Computed values

A neutral Sb vacancy (site 2 of 5) in Ga6PSb5 (space group P3m1) (36-atom cell, from the pure elements) was studied in DFT-LDA (remark: doubtful: it includes the strain energy of another functional's geometry), where its defect formation energy equals 3.1 eV.
Within r2SCAN meta-GGA, a neutral Ge vacancy (next to 3 Ni and 6 Ti) in TiNiGe (space group P31m) (27-atom cell) is found to have a mean outward shift of the defect site's first shell of neighbours of -0.135 Å and a largest shift of a host atom of 0.238 Å.
Zr incorporated on the In sublattice (11-fold site) in In$_3$Ni$_2$ (space group No. 164) (1 in 27) was studied in r2SCAN meta-GGA, where its mean distance from the doped site to its 11 nearest neighbours equals 2.881 Å and its change in volume per atom equals 0.335 %.
Within HISS, the (100) surface of RbMgBi (space group P4/nmm) (9.9 Å film) is found to have a computed band gap of 1.1 eV.
The (11-20) surface of In5N3P2 (space group R3m) (5.6 Å film) was studied in HSE06 hybrid DFT, where its electron affinity equals 4.4 eV.
Within TASK, the (010) surface of Mg2Cd2STe3 (space group Cm) (11.1 Å film) is found to have a computed smallest direct gap of 3.254 eV.
Ag$_2$AlY (space group No. 225) was studied in HISS, where its density of states within about 0.2 eV of the Fermi level equals 0.272 states/eV per atom and its mean Fermi velocity equals 8.393 10⁵ m/s.
The (010) surface of SrSbO2Cl (space group P21/m) (12.5 Å film) was studied in r2SCAN meta-GGA, where its electron affinity equals 1.9 eV.
A (110) thin film of Ir$_4$Mg (about 13 Å thick ({210} on the underlying cubic axes), with Cu for the outermost Ir) was studied in DFT (PBEsol), where its mean distance to the nearest neighbour equals 2.620 Å, its height between the outermost atoms equals 11.75 Å and its distance from a replaced site to the nearest atom of the rest of the film equals 2.570 Å.
an O$_6$SnSr$_2$Zr(010) slab (space group No. 14) (11.5 Å film) was studied in r²SCAN+D3(BJ)-ATM, where its surface energy equals 1.6 J/m2.
Within HSEsol, a (010) thin film of Ir$_2$Pt (about 12 Å thick, with Cu for the outermost Ir) is found to have a work function of 5.0 eV.
Within DFT-LDA, the (100) face of NiS$_2$ (nickel disulphide) (space group No. 58) (18.1 Å film) (remark: doubtful: it includes the strain energy of another functional's geometry) is found to have a surface energy of 0.8 J/m2.